First-principles data

r2SCAN+rVV10 run on Pd4CsSb4 (#10) finished: net magnetic moment μ = 0.0 Bohr magnetons per atom
r2SCAN+rVV10 run on rock salt YP (#225) finished: net magnetic moment μ = 0.0 Bohr magnetons per atom
DFT (r2SCAN) run on SnSc2C MAX phase finished: net magnetic moment μ = 0.0 Bohr magnetons per atom
DFT (r2SCAN) run on PaNdN2Se (#10) (remark: 4f moments left out) finished: net magnetic moment μ = 0.0 Bohr magnetons per atom
DFT (r2SCAN) run on Ni3Sc (#166) finished: net magnetic moment μ = 0.2 Bohr magnetons per atom
DFT (r2SCAN) run on InLaF6 (#11) finished: net magnetic moment μ = 0.0 Bohr magnetons per atom
DFT (r2SCAN) run on Ir4AcB4 (#2) finished: net magnetic moment μ = 0.0 Bohr magnetons per atom
DFT (r2SCAN) run on NiWSi (#63) finished: net magnetic moment μ = 0.0 Bohr magnetons per atom
DFT (r2SCAN) run on Tb5Ni2Sb (I4/mcm) (remark: 4f moments left out) finished: net magnetic moment μ = 0.0 Bohr magnetons per atom
DFT (PBE) run on rock salt ThN (#225) finished: net magnetic moment μ = 0.0 Bohr magnetons per atom
rev-vdW-DF2 run on Sr4Ti3GeO12 (Im-3m) finished: net magnetic moment μ = 0.0 Bohr magnetons per atom
DFT (r2SCAN) run on ZnLi2GeS4 (#7) finished: net magnetic moment μ = 0.0 Bohr magnetons per atom
DFT (r2SCAN) run on B2 AgMg finished: net magnetic moment μ = 0.0 Bohr magnetons per atom
r2SCAN+rVV10 run on Tl3ICl2 (#123) finished: net magnetic moment μ = 0.0 Bohr magnetons per atom
DFT (PBE) run on Ag2BaAs2 (#139) finished: net magnetic moment μ = 0.0 Bohr magnetons per atom
HSE06+D3 run on alpha-ZrNCl finished: net magnetic moment μ = 0.0 Bohr magnetons per atom